DFT results

| Crystal | Symmetry | Case | Functional | Remark | Result |
|---|---|---|---|---|---|
| ordered Ta₀.₅Nb₀.₅W | Fm3̄m | neutral tantalum-site vacancy (VTa), 32-atom simulation cell, with respect to the elemental phases | BEEF-vdW | doubtful: it includes the strain energy of another functional's geometry | formation energy E_f 4.82 eV |
| Ta₂Ba₂O₇ | Cmcm | neutral barium-site vacancy (VBa) (6-fold site), 44-atom simulation cell, with respect to the elemental phases | r2SCAN+rVV10 | - | formation energy E_f 11.51 eV |
| RuZr₂Ge₂ | P4/mbm | (100) facet, 12.9 Å thick layer | HSE06 | doubtful: it includes the strain energy of another functional's geometry | surface energy γ 2.15 J/m^2 |
| Au₂SrP | I4̄m2 | (100) facet, 4.3 Å thick layer | PBEsol | - | WF 3.57 eV |
| LaPO4 | P21/c | F substituting for O (site 2 of 4), 1 in 16 | PBEsol | - | cell spin magnetic moment 1 μB; maximum local spin moment 0.232 μB |
| epsilon-indium(III) sulfide | - | arsenic substitutional on sulfur (AsS), sublattice concentration 1/18 | LDA | doubtful: it includes the strain energy of another functional's geometry | energy of substitution 2.34 eV |
| MnTe2 | Cmcm | neutral C interstitial, 24-atom cell | vdW-DF2 | - | N(E) within ~0.4 eV of EF 0.439 states/eV per atom; cell spin magnetic moment 0.085 μB; maximum local spin moment 3.104 μB |
| Cu₄Ag₃ | Cm | (010) facet, 5.5 Å thick layer | PBEsol | - | surface energy γ 1.50 J/m^2 |
| TiZr₂GeO₈ | C222 | hafnium substitutional on titanium (HfTi), sublattice concentration 1/4 | DD-r2SCANH | - | theoretical maximum gap around the Fermi energy 5.345 eV; theoretical HOMO-LUMO energy gap ΔEHL 5.345 eV |
| In5AlP6 | Pm | - | HSE06 | - | unit-cell parameter a 7.137 Å; b-axis lattice constant 4.118 Å; c 10.09 Å; crystal density 4.406 g/cm^3; average distance from each atom to its closest neighbor 2.488 Å; avg. distance from Al to its 4 NNs 2.415 Å |
| BiCuSr | R3m | - | HSE12s | - | N(E) within ~0.4 eV of EF 0.087 states/eV per atom |
| La4CSe3 | P2/c | neutral Se vacancy (site 3 of 3), 32-atom cell | r2SCAN | - | N(E) within ~0.4 eV of EF 0.454 states/eV per atom |
| 2H-WSe2 | P63/mmc | - | rev-vdW-DF2 | doubtful | conduction-band effective mass 0.48 m0 |
| CuO | I4/m | Ag substituting for Cu, 1 in 16 | r2SCAN | - | N(E) within ~0.4 eV of EF 0.502 states/eV per atom |
| HfO₂ (hafnia) | Pmn2₁ | (100) facet, 5.1 Å thick layer | PBEsol | - | surface energy γ 2.05 J/m^2 |
| SnB₂O₃F₂ | P31m | atomically thin sheet, number of layers: 2 | rVV10 | - | cleaving energy 2.23 J/m^2 |